Computed values

With GGA-PBEsol, we obtain for Ba3OS2 (P-3m1) a Debye characteristic temperature from elastic data of 239.9 K.

With GGA-PBEsol, we obtain for Zn3Se2Te (I-4m2) a Debye characteristic temperature from elastic data of 252.2 K.

With GGA-PBEsol, we obtain for MgHf2Sn (P4/mmm) a Debye characteristic temperature from elastic data of 276.9 K.

With r2SCAN meta-GGA, we obtain for MgBe2S3 (Cc) a Debye characteristic temperature from elastic data of 563.0 K.

Calculations on Y4OS3 (Cmmm) with HSE06 hybrid DFT yield a Debye characteristic temperature from elastic data of 433.2 K.

Calculations on SrLa2HfO6 (R3) with GGA-PBEsol yield a Debye characteristic temperature from elastic data of 354.6 K.

Calculations on HfTaC2 (Pmmn) with GGA-PBEsol yield a Debye characteristic temperature from elastic data of 572.6 K.

With GGA-PBEsol, we obtain for W2IrRh (P4/mmm) a Debye characteristic temperature from elastic data of 428.3 K.

With GGA-PBEsol, we obtain for ScRhCu2 (I4/mmm) a Debye characteristic temperature from elastic data of 392.5 K.

Calculations on Ti2S3 (C2/m) with r2SCAN meta-GGA yield a Debye characteristic temperature from elastic data of 519.6 K.

With GGA-PBEsol, we obtain for Sr2CaCo3Si6 (C2/m) a Debye characteristic temperature from elastic data of 465.2 K.

Calculations on Li2Sr2PAs (P-6m2) with GGA-PBEsol yield a Debye characteristic temperature from elastic data of 371.9 K.

Calculations on Cu5Ga (Cmmm) with GGA-PBEsol yield a Debye characteristic temperature from elastic data of 340.8 K.

With GGA-PBEsol, we obtain for CaSc2SnO6 (R3) a Debye characteristic temperature from elastic data of 562.0 K.

With r2SCAN meta-GGA, we obtain for alpha-SnS (Pnma) a Debye characteristic temperature from elastic data of 212.0 K. Measurements on it find a Debye temperature of 300 K (orthorhombic layer, calorimetric, three-dimensional Debye fit over narrow temperature range).

With HSE06 hybrid DFT, we obtain for TaSi2C3 (Imm2) a Debye characteristic temperature from elastic data of 575.8 K.

Calculations on MgCu2SiS2Se2 (Fmm2) with r2SCAN meta-GGA yield a Debye characteristic temperature from elastic data of 325.8 K.

With GGA-PBEsol, we obtain for NbTi3Si4 (Pm) a Debye characteristic temperature from elastic data of 625.0 K.

Calculations on Sr3CaAu4As4 (C2/m) with SevenNet-l3i5 (machine-learned potential) yield a Debye characteristic temperature from elastic data of 190.3 K.

Calculations on InSi3C3N (Pm) with PET-OMat-S (machine-learned potential) yield a Debye characteristic temperature from elastic data of 799.4 K.

Calculations on HfMoTi2Si4 (Pm) with GGA-PBEsol yield a Debye characteristic temperature from elastic data of 513.7 K.

With GGA-PBEsol, we obtain for Na2LiPO4 (I-42m) a Debye characteristic temperature from elastic data of 425.2 K.

Calculations on Ni2PdGe (P4/mmm) with GGA-PBEsol yield a Debye characteristic temperature from elastic data of 416.2 K.

With GGA-PBEsol, we obtain for MgWRu2 (P4/mmm) a Debye characteristic temperature from elastic data of 403.6 K.